Simulation summary

| compound | space group | system | theory | remark | result |
|---|---|---|---|---|---|
| Ti5GaSi2 | I4/mcm, No. 140 | neutral titanium-site vacancy (14-fold site), supercell of 32 atoms | DFT-PBEsol | - | DOS near EF (about ±0.4 eV) 1.044 states/eV per atom |
| Ti4TaV3Si8 | Pmm2, No. 25 | neutral titanium-site vacancy (site 3 of 4), supercell of 32 atoms | hybrid DFT (HSE06) | - | DOS near EF (about ±0.4 eV) 0.430 states/eV per atom |
| η-Mn3N2 | I4/mmm | V substituting for Mn (5-fold site), 16.7% V | DFT-PBEsol | not the ground state | DOS near EF (about ±0.4 eV) 0.811 states/eV per atom; near-EF spin polarization -11.55 %; net spin magnetization integrated over the cell 11.55 μB; largest local magnetic moment (spin contribution) 2.347 μB |
| Y2Ir4CuP3 | P-4m2 | C substituting for P (4-fold site), 1 in 12 | DFT-PBEsol | - | DOS near EF (about ±0.4 eV) 0.327 states/eV per atom |